We ran r2SCAN on a (110)-oriented surface of niobium molybdenum chromium carbide (NbMoCr2C2) (P4mm) (4.3 Å thin film) and found that its surface energy γ is 2.03 J/m^2.
When a (100)-oriented surface of Ir-Rh compound IrRh (Pmmn) (12.1 Å thin film) is calculated with r2SCAN, the surface energy γ is 2.95 J/m^2.
We ran r²SCAN-L on a (110)-oriented surface of platinum nickel antimonide (PtNiSb4) (P2/m) (9.5 Å thin film) (remark: doubtful: it includes the strain energy of another functional's geometry) and found that its surface energy γ is 0.62 J/m^2.
When a (100)-oriented surface of Ba-La-Rh compound Ba2LaRh (P4/nmm) (6.1 Å thin film) is calculated with HISS+SOC (remark: doubtful: it includes the strain energy of another functional's geometry), the surface energy γ is 0.55 J/m^2.
We ran LDA on a (11-20)-oriented surface of yttrium nickel zinc oxide (Y2NiZnO6) (R-3) (10.9 Å thin film) (remark: doubtful: it includes the strain energy of another functional's geometry) and found that its surface energy γ is 1.53 J/m^2.
When a (110)-oriented surface of cesium titanium fluoride (Cs2TiF6) (Fm-3m) (6.4 Å thin film) is calculated with r²SCAN+D3(BJ)-ATM+SOC, the surface energy γ is 0.20 J/m^2.
When a (110)-oriented surface of Sc-Zr compound Sc3Zr (P4/mmm) (11.3 Å thin film) is calculated with HSEsol (remark: doubtful: it includes the strain energy of another functional's geometry), the surface energy γ is 1.31 J/m^2.
We ran PBEsol on a (11-20)-oriented surface of barium silver phosphide (BaAgP) (P63/mmc) (6.6 Å thin film) and found that its surface energy γ is 0.90 J/m^2.
When a (11-20)-oriented surface of Y-Sc compound Y3Sc2 (R-3m) (5.1 Å thin film) is calculated with LDA (remark: doubtful: it includes the strain energy of another functional's geometry), the surface energy γ is 1.24 J/m^2.
When a (11-20)-oriented Pb2SnSTe2 surface (P3m1) (6.6 Å thin film) is calculated with PBEsol, the surface energy γ is 0.44 J/m^2.
We ran HSE06 on a (100)-oriented surface of V-Ru compound V5Ru2 (C2/m) (13.9 Å thin film) (remark: doubtful: it includes the strain energy of another functional's geometry) and found that its surface energy γ is 3.49 J/m^2.
When a (110)-oriented surface of Sr-Mg-Au compound SrMg2Au (Cmcm) (8.2 Å thin film) is calculated with MACE-MPA-0 (machine-learned potential), the surface energy γ is 0.63 J/m^2.
When a (100)-oriented surface of Fe-Co compound Fe3Co (P4/nmm) (7.0 Å thin film) is calculated with r2SCAN, the surface energy γ is 2.79 J/m^2.
We ran r2SCAN on a (10-10)-oriented surface of Li-Ce-Bi compound Li3CeBi2 (P-3m1) (12.1 Å thin film) and found that its surface energy γ is 0.87 J/m^2.
When the (001) surface of MgZnS2 (Pnma) (13.7 Å film) is calculated with HSE06, the surface energy γ is 0.50 J/m^2.
When a (11-20)-oriented surface of magnesium cadmium zinc telluride (MgCd3ZnTe5) (R3m) (4.5 Å thin film) is calculated with LDA (remark: doubtful: it includes the strain energy of another functional's geometry), the surface energy γ is 0.37 J/m^2.
When the (010) surface of Ag2HgSiS3Se (Cm) (7.9 Å film) is calculated with SCAN+rVV10 (remark: doubtful: it includes the strain energy of another functional's geometry), the surface energy γ is 0.40 J/m^2.
We ran PBEsol on a (110)-oriented surface of Zr-In-Al compound Zr3In2Al (P4/mmm) (4.4 Å thin film) and found that its surface energy γ is 1.54 J/m^2.
We ran AM05 on a (001)-oriented surface of vanadium zinc nitride (V3Zn2N) (P4132) (8.1 Å thin film) (remark: doubtful: it includes the strain energy of another functional's geometry) and found that its surface energy γ is 3.36 J/m^2.
When a (110)-oriented surface of La-Pd-Au compound La3Pd2Au3 (Cmcm) (7.7 Å thin film) is calculated with r²SCAN+SOC (remark: doubtful: it includes the strain energy of another functional's geometry), the surface energy γ is 1.12 J/m^2.
We ran PBEsol on a (010)-oriented surface of scotlandite (PbSO3) (8.0 Å thin film) and found that its surface energy γ is 0.43 J/m^2.
We ran r²SCAN+D3(BJ) on the (110) surface of V4Rh5 (I4/mmm) (11.3 Å film) and found that its surface energy γ is 3.23 J/m^2.
When a (100)-oriented surface of Sr-Zn-Rh-Sn compound SrZnRhSn2 (P4/nmm) (9.1 Å thin film) is calculated with OFR2 (remark: doubtful: it includes the strain energy of another functional's geometry), the surface energy γ is 0.93 J/m^2.
When a (110)-oriented surface of Hf-Ru-Fe-Ga compound HfRuFeGa (F-43m) (4.3 Å thin film) is calculated with r2SCAN, the surface energy γ is 1.71 J/m^2.
We ran r2SCAN on a (001)-oriented Zr2BN surface (Cmcm) (6.4 Å thin film) and found that its surface energy γ is 2.57 J/m^2.
When a (010)-oriented surface of barium calcium uranium oxide (Ba2CaUO6) (P21/c) (12.2 Å thin film) is calculated with mBEEF (remark: doubtful: it includes the strain energy of another functional's geometry), the surface energy γ is 1.03 J/m^2.
We ran PBEsol on a (001)-oriented surface of cobalt chromium selenide (CoCr2Se4) (C2/m) (5.4 Å thin film) (remark: doubtful: the cells may differ in a second way, such as a distortion that only some of them made, so their differences needn't come from the stated change) and found that its surface energy γ is 0.90 J/m^2.
When a (001)-oriented surface of barium iridium arsenide (BaIrAs2) (Cmcm) (6.8 Å thin film) is calculated with HSE06 (remark: doubtful: it includes the strain energy of another functional's geometry), the surface energy γ is 0.75 J/m^2.
When the (001) surface of IrAg2Zn8 (Immm) (17.0 Å film) is calculated with r2SCAN, the surface energy γ is 1.03 J/m^2.
We ran LDA on the (110) surface of IrNiO4 (I41md) (6.6 Å film) (remark: doubtful: it includes the strain energy of another functional's geometry) and found that its surface energy γ is 2.13 J/m^2.
When a (110)-oriented surface of Ti-Fe-Ir-Ga compound TiFeIrGa (F-43m) (6.3 Å thin film) is calculated with PBEsol, the surface energy γ is 2.47 J/m^2.
When a (010)-oriented Pb5STe4 surface (C2/m) (9.0 Å thin film) is calculated with BEEF-vdW (remark: doubtful: it includes the strain energy of another functional's geometry), the surface energy γ is 0.27 J/m^2.